Task: estimate the DFT (r2SCAN) result for an O atom (bonded to 2 Ga and 1 Zn at 1.81 to 2.25 Å) in low-density amorphous InGaZnO4 (5.24 g/cm³) (sample 2, generated by quenching, no defect introduced) (remark: such values missed their lab check; a learned potential made the glass).
Answer: ¹⁷O C_Q 5.55 MHz and EFG tensor asymmetry 0.56